Within HSE06-D3(BJ)//r2SCAN+rVV10 with a CCSD(T) cluster correction, the etch step (*Si)3Si(OH) + HF(g) + H2O(g) → (*Si)3SiF + H2O(g) + H2O(g) (HF replacing OH, with H2O as the proton's relay) on OH/Si(111) at 1 ML coverage (one OH on every topmost Si) (computational cell spanning 1.15 nm² in the surface plane) (remark: not checked against measurements) is found to have an energy change on co-adsorbing the two unreacted molecules (negative means bound) of -1.47 eV, an E_rxn (non-interacting products minus non-interacting reactants) of -0.28 eV, a final-state energy relative to the separated reactants (products still adsorbed) of -1.36 eV and a ΔE for desorbing both volatile reaction products of 1.07 eV. The 16 O atoms (those within 4 Å of the defect) at an O vacancy with one H 3.2 Å away (charge -1; as H on metal; the missing O was bonded to 4 Zn; the metals nearest to the vacant site are Zn at 1.5 Å, Zn at 1.6 Å, Zn at 2.0 Å, Zn at 2.7 Å and Zn at 3.2 Å) in indium zinc oxide (amorphous, 1 In per 3 Zn) was studied in r2SCAN meta-GGA (remark: not checked against measurements; a learned potential made the glass; it may ionize in a larger cell; metals trap two of the electrons, and in HSE06 such forms are almost never as stable as charge +1; without the cell's charged background, about 0.2 eV higher per unit of positive charge), where its mean O 1s ΔBE (initial state, same atoms, defective minus defect-free) equals -0.14 eV. A gain peak (mostly the C-H stretch of CH3 bonded to C) in the infrared difference spectrum (after less before, reacting groups only, field normal to the surface, 20 cm-1 line width) of the step Pt(MeCp)Me3 → Pt(MeCp)Me2* + Me* on clean Ir(111) surface (cell covering 1.0 square nanometres) was studied in r2SCAN+rVV10 (remark: not checked against measurements; other bonds also changed, which the equation doesn't show; the product may have lower forms), where its IR intensity gain per cell, expressed as a single line of equal peak height equals 4.1 km/mol. Within HSE06 hybrid DFT, H_i near the interface of Al0.25Ga0.75As grown pseudomorphically on GaAs(001) (5.6 Å into the Al0.25Ga0.75As from interface 1, bonded to 1 As + 1 Ga at charge +1, bonded to 1 Al at charge -1) (remark: one site in one model; its depth differs with its charge) is found to have a length of the shortest bond formed by the H atom, with Al, charge state -1 of 1.690 Å.